Calculated properties

* C15b Cu5Zr: r2SCAN mean formation energy of a set of vacancies 1.30 eV
* PbNi3O4 (space group P4/nmm), (001) surface: r2SCAN+U surface energy γ 0.11 J m⁻²
* SnAl7Cu24 (space group Fm-3m), (100)-oriented surface: PBEsol surface energy γ 1.75 J m⁻²
* Au2Zr2C (space group P-3m1): r2SCAN net spin moment 0.00 Bohr magnetons per atom
* W3TeSe5 (space group Cm), elements: metals: r2SCAN+rVV10 lowest antisite pair formation energy 8.04 eV
* Sb2O5 (antimony(V) oxide) (space group P42/mnm): HSE06 net spin moment 0.00 Bohr magnetons per atom
* Hf3ScCsN5 (space group R3m): r2SCAN D_calc 9.49 g/cc, energy above the convex hull of competing phases 54 meV atom⁻¹, E_coh 6.47 eV atom⁻¹, D(EF) 0.14 per eV per atom
* HfOS (hafnium oxysulfide) (space group P4/nmm): HSEsol calculated Eg (direct) 1.80 eV, calculated band gap including spin-orbit coupling 1.68 eV, D_calc 9.56 g/cc, energy above the convex hull of competing phases 12 meV atom⁻¹
* BiZnHf2Ti3NbO16 (space group P-1): r2SCAN+rVV10 D_calc 6.89 g/cc, energy above the convex hull of competing phases 59 meV atom⁻¹, E_coh 6.44 eV atom⁻¹
* K2Ti2O5 (potassium dititanate) (space group C2/m): r2SCAN K0 69 GPa
* Yb3MnCo4Ni (space group Imma): r2SCAN maximum atomic magnetic moment μ_max 3.40 μB, saturation magnetization 0.80 T, modulus of the electron spin polarization P(EF) 80 %, energy gain of the FM state over the most stable alternative spin configuration 41 meV per magnetic atom
* Ga2Ir5Ca2 (space group R-3m), (10-17)-oriented surface: r2SCAN surface energy γ 1.68 J m⁻²